First-principles data

r2SCAN+rVV10 run on α-cristobalite SiO2(101) with 4.9 single silanols per nm², C atom (in C12H33N4Ti; bonded to 2 H, N and C; C-N 1.46 Å, C-C 1.53 Å; one of 3 alike) of reacted Ti(NEtMe)4 (turned into C12H33N4Ti (with H from the slab, on O)), coverage 0.61 per nm² (remark: other products may be lower) finished: shortest C–H bond length = 1.09 angstrom, maximum C–H bond length = 1.11 angstrom, height z (z = 0 at the top heavy atom of the adsorbate-free surface) = 4.6 angstrom
r2SCAN+rVV10 run on gaseous bis(1-dimethylamino-2-propoxo)nickel (Ni(dmap)2), C atom (bonded to 2 H, N and C; one of 2 alike), isolated molecule finished: shortest C–H bond length = 1.09 angstrom, maximum C–H bond length = 1.10 angstrom, bond distance R(C–N) = 1.49 angstrom, d(C–C) = 1.52 angstrom
r2SCAN+rVV10 run on amorphous InGaZnO4 with 6.9 OH per nm², C atom (in C2H5; bonded to 2 H and C, and to Ga of the surface) of reacted AlEt3 (split into C4H10Al (on O) and C2H5 (on Ga)), coverage 0.86 per nm² (remark: one small patch, and a learned potential made the glass; the surface is metastable, as it has a lower form; other products may be lower) finished: shortest C–H bond length = 1.09 angstrom, maximum C–H bond length = 1.10 angstrom, d(C–C) = 1.53 angstrom, adsorbate–substrate bond distance d(C–Ga) = 1.97 angstrom, height z (z = 0 at the top heavy atom of the adsorbate-free surface) = 0.0 angstrom
r2SCAN+rVV10 run on pristine Mo(110), C atom (bonded to 2 H and 2 C) of intact adsorbed Si(nPr)Cl3, adsorbed at a surface density of 0.89 × 10¹⁴ per cm² (remark: at best metastable, as a reacted form is lower) finished: shortest C–H bond length = 1.09 angstrom, maximum C–H bond length = 1.10 angstrom, min. C-C bond distance = 1.52 angstrom, maximum bond distance r_max(C–C) = 1.53 angstrom, height z (z = 0 at the top heavy atom of the adsorbate-free surface) = 3.9 angstrom
r2SCAN+rVV10 run on clean (010)-oriented NiSi surface (Pnma convention, b shorter than a and c), C atom (in C3H9Si; bonded to 3 H and Si; one of 3 alike) of reacted SiMe3F (split into C3H9Si (on Si) and F (on Si)), adsorbed at a surface density of 0.89 × 10¹⁴ per cm² (remark: the thin slab distorts; the surface is metastable, as it has a lower form; other products may be lower) finished: shortest C–H bond length = 1.09 angstrom, maximum C–H bond length = 1.10 angstrom, bond distance R(C–Si) = 1.87 angstrom, height z (z = 0 at the top heavy atom of the adsorbate-free surface) = 3.0 angstrom
r2SCAN+rVV10 run on (2×2)-O_fcc/Ir(111) at θ_O = 0.25, C atom (in CH3; bonded to 3 H, and to O of the surface) of reacted AlMe2Cl (split into CH3AlCl (on Ir and O) and CH3 (on O)), adsorbed at a surface density of 0.98 × 10¹⁴ per cm² (remark: other products may be lower) finished: shortest C–H bond length = 1.09 angstrom, maximum C–H bond length = 1.10 angstrom, adsorbate–substrate bond distance d(C–O) = 1.43 angstrom, height z (z = 0 at the top heavy atom of the adsorbate-free surface) = 1.7 angstrom
r2SCAN+rVV10 run on clean RuAl(110) surface, C atom (in C2H5S; bonded to 2 H, C and S) of reacted EtSH (split into C2H5S (on Ru) and H (on Ru)), adsorbed at a surface density of 1.00 × 10¹⁴ per cm² (remark: other products may be lower) finished: shortest C–H bond length = 1.09 angstrom, maximum C–H bond length = 1.10 angstrom, d(C–C) = 1.51 angstrom, bond distance R(C–S) = 1.85 angstrom, height z (z = 0 at the top heavy atom of the adsorbate-free surface) = 3.1 angstrom
r2SCAN+rVV10 run on bare Si(100), with buckled dimers (p(2×2)), C atom (in C2H6N; bonded to 3 H and N; one of 2 alike) of the adsorbed product of the step SiMe3(NMe2) → SiMe3* + NMe2*, coverage 0.85 per nm² (remark: the product may have lower forms) finished: shortest C–H bond length = 1.09 angstrom, maximum C–H bond length = 1.10 angstrom, bond distance R(C–N) = 1.45 angstrom, height z (z = 0 at the top heavy atom of the adsorbate-free surface) = 1.8 angstrom
r2SCAN+rVV10 run on NH2- and NH-covered beta-phase Si3N4(0001) (6.0 and 6.0 per nm², respectively), C atom (in C4H10AlO; bonded to 3 H and Al) of the adsorbed product of the step N-H* + AlMe2(OiPr) → N-AlMe(OiPr)* + CH4, adsorbed at a surface density of 0.67 × 10¹⁴ per cm² (remark: the product may have lower forms) finished: shortest C–H bond length = 1.09 angstrom, maximum C–H bond length = 1.10 angstrom, bond distance R(C–Al) = 2.00 angstrom, height z (z = 0 at the top heavy atom of the adsorbate-free surface) = 1.9 angstrom
r2SCAN+rVV10 run on pristine Cu(111), C atom (bonded to 3 H and C; one of 4 alike) of intact adsorbed SiH3(NiPr2), adsorbed at a surface density of 1.14 × 10¹⁴ per cm² (remark: at best metastable, as a reacted form is lower) finished: shortest C–H bond length = 1.09 angstrom, maximum C–H bond length = 1.10 angstrom, d(C–C) = 1.52 angstrom, height z (z = 0 at the top heavy atom of the adsorbate-free surface) = 3.3 angstrom
r2SCAN+rVV10 run on gaseous methanol (MeOH), C atom (bonded to 3 H and O), one molecule in free space finished: shortest C–H bond length = 1.09 angstrom, maximum C–H bond length = 1.10 angstrom, bond distance R(C–O) = 1.42 angstrom
r2SCAN+rVV10 run on clean NiAl(110) surface, C atom (bonded to 3 H and Zn; one of 2 alike) of intact adsorbed ZnMe2, adsorbed at a surface density of 1.08 × 10¹⁴ per cm² (remark: at best metastable, as a reacted form is lower) finished: shortest C–H bond length = 1.09 angstrom, maximum C–H bond length = 1.10 angstrom, bond distance R(C–Zn) = 1.98 angstrom, height z (z = 0 at the top heavy atom of the adsorbate-free surface) = 3.0 angstrom
r2SCAN+rVV10 run on pristine Ru(0001), C atom (in C4H12N2Si; bonded to 3 H and N; one of 4 alike) of reacted SiH2(NMe2)2 (split into C4H13N2Si (on Ru) and H (on Ru)), adsorbed at a surface density of 0.99 × 10¹⁴ per cm² (remark: other products may be lower) finished: shortest C–H bond length = 1.09 angstrom, maximum C–H bond length = 1.10 angstrom, bond distance R(C–N) = 1.46 angstrom, height z (z = 0 at the top heavy atom of the adsorbate-free surface) = 4.1 angstrom
r2SCAN+rVV10 run on bare wurtzite ZnO(10-10), C atom (in C2H6N; bonded to 3 H and N; C-N 1.45 Å) of the adsorbed product of the step Hf(NMe2)4 → Hf(NMe2)3* + NMe2*, coverage 0.75 per nm² (remark: the product may have lower forms) finished: shortest C–H bond length = 1.09 angstrom, maximum C–H bond length = 1.10 angstrom, height z (z = 0 at the top heavy atom of the adsorbate-free surface) = 2.6 angstrom
r2SCAN+rVV10 run on pristine W(110), C atom (in C8H24N4Ta; bonded to 3 H and N; C-N 1.46 Å) of reacted Ta(NMe2)5 (split into C8H24N4Ta (on W) and C2H6N (on W)), adsorbed at a surface density of 0.88 × 10¹⁴ per cm² (remark: other products may be lower) finished: shortest C–H bond length = 1.10 angstrom, maximum C–H bond length = 1.12 angstrom, height z (z = 0 at the top heavy atom of the adsorbate-free surface) = 2.6 angstrom
r2SCAN+rVV10 run on bare TiN(100), C atom (bonded to 3 H and N; one of 6 alike) of intact adsorbed HfCp(NMe2)3, coverage 0.86 per nm² finished: shortest C–H bond length = 1.09 angstrom, maximum C–H bond length = 1.10 angstrom, bond distance R(C–N) = 1.46 angstrom, height z (z = 0 at the top heavy atom of the adsorbate-free surface) = 2.7 angstrom
r2SCAN+rVV10 run on clean (0001)-oriented α-Al2O3 surface, C atom (bonded to 3 H and Al, and to Al of the surface; one of 2 alike) of intact adsorbed AlMe2(OiPr), adsorbed at a surface density of 0.73 × 10¹⁴ per cm² (remark: at best metastable, as a reacted form is lower) finished: shortest C–H bond length = 1.09 angstrom, maximum C–H bond length = 1.11 angstrom, bond distance R(C–Al) = 2.24 angstrom, adsorbate–substrate bond distance d(C–Al) = 2.12 angstrom, height z (z = 0 at the top heavy atom of the adsorbate-free surface) = 2.3 angstrom
r2SCAN+rVV10 run on hydroxylated monoclinic HfO2(-111) surface (2.3 terminal OH/nm², 2.3 bridging OH/nm²), C atom (bonded to 3 H and C; one of 3 alike) of intact adsorbed (2,4-dimethylpentadienyl)(ethylcyclopentadienyl)ruthenium, adsorbed at a surface density of 0.76 × 10¹⁴ per cm² finished: shortest C–H bond length = 1.09 angstrom, maximum C–H bond length = 1.10 angstrom, d(C–C) = 1.50 angstrom, height z (z = 0 at the top heavy atom of the adsorbate-free surface) = 2.1 angstrom
r2SCAN+rVV10 run on gaseous N,N'-dimethyl-2,4-pentanediimine (enamine) (Hnacnac), C atom (bonded to 3 H and N; C-N 1.45 Å), one molecule in free space finished: shortest C–H bond length = 1.09 angstrom, maximum C–H bond length = 1.10 angstrom
r2SCAN+rVV10 run on gaseous tetramethylethylenediamine (tmeda), C atom (bonded to 2 H, N and C; one of 2 alike), one molecule in free space finished: shortest C–H bond length = 1.09 angstrom, maximum C–H bond length = 1.11 angstrom, bond distance R(C–N) = 1.46 angstrom, d(C–C) = 1.52 angstrom
r2SCAN+rVV10 run on bare CoSi2(111), ending in a Si-Co-Si trilayer, C atom (bonded to 3 H and N; C-N 1.45 Å; one of 2 alike) of intact adsorbed Ta(NMe2)5, coverage 0.91 per nm² (remark: at best metastable, as a reacted form is lower) finished: shortest C–H bond length = 1.09 angstrom, maximum C–H bond length = 1.10 angstrom, height z (z = 0 at the top heavy atom of the adsorbate-free surface) = 6.5 angstrom
r2SCAN+rVV10 run on adsorbate-free cubic-phase TaN(100) with structural distortion, C atom (bonded to 3 H and Si; one of 3 alike) of intact adsorbed SiMe3(NMe2), adsorbed at a surface density of 0.65 × 10¹⁴ per cm² (remark: the thin slab distorts; the surface is metastable, as it has a lower form; at best metastable, as a reacted form is lower) finished: shortest C–H bond length = 1.09 angstrom, maximum C–H bond length = 1.10 angstrom, bond distance R(C–Si) = 1.87 angstrom, height z (z = 0 at the top heavy atom of the adsorbate-free surface) = 2.5 angstrom
r2SCAN+rVV10 run on clean MgO(100) surface, C atom (in C3H9Si; bonded to 3 H and Si; one of 3 alike) of reacted SiMe3Cl (split into C3H9Si (on O) and Cl (on Mg)), adsorbed at a surface density of 0.71 × 10¹⁴ per cm² (remark: other products may be lower) finished: shortest C–H bond length = 1.09 angstrom, maximum C–H bond length = 1.10 angstrom, bond distance R(C–Si) = 1.86 angstrom, height z (z = 0 at the top heavy atom of the adsorbate-free surface) = 3.0 angstrom
r2SCAN+rVV10 run on gaseous ethylenediamine, C atom (bonded to 2 H, N and C; one of 2 alike), one molecule in free space finished: shortest C–H bond length = 1.09 angstrom, maximum C–H bond length = 1.10 angstrom, bond distance R(C–N) = 1.46 angstrom, d(C–C) = 1.52 angstrom
r2SCAN+rVV10 run on OH-terminated bixbyite In2O3(111) with a bridging OH density of 3.4 nm⁻², C atom (in C6H18HfN3; bonded to 3 H and N; one of 6 alike) of the adsorbed product of the step O-H* + Hf(NMe2)4 → O-Hf(NMe2)3* + HNMe2, adsorbed at a surface density of 0.56 × 10¹⁴ per cm² (remark: the product may have lower forms) finished: shortest C–H bond length = 1.09 angstrom, maximum C–H bond length = 1.10 angstrom, bond distance R(C–N) = 1.46 angstrom, height z (z = 0 at the top heavy atom of the adsorbate-free surface) = 2.6 angstrom
r2SCAN+rVV10 run on bare, unpassivated (001) surface of the C54 polymorph of TiSi2, C atom (bonded to 2 H and 2 C) of intact adsorbed EtCOOH, adsorbed at a surface density of 0.64 × 10¹⁴ per cm² (remark: the thin slab distorts; the surface is metastable, as it has a lower form; a bond of the surface opens) finished: shortest C–H bond length = 1.09 angstrom, maximum C–H bond length = 1.10 angstrom, d(C–C) = 1.52 angstrom, height z (z = 0 at the top heavy atom of the adsorbate-free surface) = 3.1 angstrom
r2SCAN+rVV10 run on hydroxylated (-111) surface of monoclinic ZrO2 with 4.5 bridging OH groups per nm², C atom (in C6H13S; bonded to 2 H and 2 C; one of 4 alike) of reacted HexSH (split into C6H13S (on Zr) and H (on O)), adsorbed at a surface density of 0.75 × 10¹⁴ per cm² (remark: other products may be lower) finished: shortest C–H bond length = 1.09 angstrom, maximum C–H bond length = 1.10 angstrom, d(C–C) = 1.53 angstrom, height z (z = 0 at the top heavy atom of the adsorbate-free surface) = 3.1 angstrom